Computed values

At the DFT (LDA) level, La2AlRuO6 in P4/mmm (pressure: 3 GPa) shows a theoretical band gap E_g of 0.00 eV. At the GW (G₀W₀@PBE) level, SiGe in R3m ((0001) in-plane biaxial strain of +1%, no out-of-plane cell relaxation) shows a theoretical minimum direct band gap of 0.875 eV. According to MACE-MPA-0 (machine-learned potential), Ba2PbHfO6 in Fm-3m (remark: without LO-TO splitting) has a highest Γ-point phonon frequency of 722 1/cm. At the DFT (LDA) level, MgAg in Pm-3m shows a density of states within about 0.2 eV of the Fermi energy of 0.266 states/eV per atom and an average v_F of 13.39 10⁵ m/s. At the DFT-PBEsol level, PbZn4Se5 in R3m shows a unit-cell parameter a of 4.023 Å, a unit cell dimension c of 53.14 Å, a calculated density of 5.775 g/cm³ and an average nearest-neighbor distance of 2.485 Å. According to r2SCAN+rVV10, Ga2TeSe in R3m (-1.5% biaxial strain parallel to (0001)) has an E_strain of 4.197 meV atom⁻¹ and a direction-averaged in-plane stress σ_ip (positive for tension) of -1.681 GPa. According to MACE-MPA-0 (machine-learned potential), W6Mo in R-3 (+4.5% biaxial strain in the (0001) plane) has an E_strain of 93.69 meV atom⁻¹ and a direction-averaged in-plane stress σ_ip (positive for tension) of 19.35 GPa. At the DFT-r2SCAN level, ScAlN2 in P3m1 (-3% biaxial strain parallel to (0001)) shows an average volume per atom of 12.0 A^3/atom. According to DFT-PBE, Pd2B in I4/mcm (remark: doubtful: it includes the strain energy of another functional's geometry) has an E_form of -0.05 eV atom⁻¹. At the DFT-PBEsol level, LiAu7O4 in C2/m shows an E_form of -0.14 eV atom⁻¹. At the DFT-PBE level, InSn in Cmme (-4.5% biaxial strain in the (100) plane) shows an average volume per atom of 27.8 A^3/atom. According to DFT-PBEsol, GaAl2B3N6 in P3m1 (+3% shear strain between [11-20] and [1-100]) has a static dielectric constant κ of 10.4. At the DFT-PBEsol level, NaLi2F3 in Immm (pressure: 6 GPa) shows a maximum first-shell Na–neighbour separation r_max of 2.173 Å and a relative volume change of -7.944 %. According to DFT (LDA), WGeSi in I4mm has an average volume per atom of 13.9 A^3/atom. At the Stillinger-Weber (force field) level, ZnCdHg2S2Te2 in P3m1 ((0001) in-plane biaxial strain of +2%, no out-of-plane cell relaxation) shows an E_strain of 8.398 meV atom⁻¹ and a direction-averaged in-plane stress σ_ip (positive for tension) of 2.360 GPa. According to HSE06@PBE, In2Ga2P3As in Pmm2 (+1% uniaxial strain parallel to [100]) has a theoretical band gap E_g of 1.35 eV. According to MACE-MPA-0+D3(BJ) (machine-learned potential), SiZrO4 in R-3m has an E_form of -2.69 eV atom⁻¹. When SiZrO4 (zircon, I41/amd) is measured, the formation enthalpy is -2033.4 kJ/mol, or -3.5125 eV/atom (298 K). According to DFT-PBEsol, delta-AuSn in P6_3/mmc (+1% uniaxial strain parallel to [11-20]) has a lowest q = 0 optical phonon frequency ν_opt (minus sign if imaginary) of 53.18 1/cm. According to DFT-PBE, NaLiSi2 in C2/c has a calculated density of 1.375 g/cm³, an average nearest-neighbor distance of 2.509 Å, a unit-cell parameter a of 7.830 Å, a unit-cell parameter b of 6.678 Å, a unit cell dimension c of 8.477 Å and a ∠(a, c) of the conventional cell of 110.2 degrees. At the PW91 level, Ta4NbC5 in I4/mmm shows a density of states within about 0.2 eV of the Fermi energy of 0.324 states/eV per atom. According to Tersoff (force field), Ge5Si3 in P3m1 (+1.2% uniaxial strain along [1-100]) has an E_strain of 1.384 meV atom⁻¹ and a stress along the uniaxial loading direction (positive for tension) of 1.714 GPa. According to DFT (LDA), LiAuTaCl6 in R3 (-3% strain along [1-100], no Poisson relaxation) has a theoretical band gap E_g of 0.00 eV. At the SevenNet-l3i5 (machine-learned potential) level, Pb2HfSnO6 in Pmm2 shows a lowest q = 0 optical phonon frequency ν_opt (minus sign if imaginary) of -55.15 1/cm. According to DFT-PBEsol, CoNi2Cu in Cmmm has a density of states within about 0.2 eV of the Fermi energy of 1.207 states/eV per atom, an average v_F of 2.358 10⁵ m/s, a spin polarisation in the vicinity of the Fermi level of -70.18 % and a maximum spin magnetic moment on a single atom of 1.608 μB.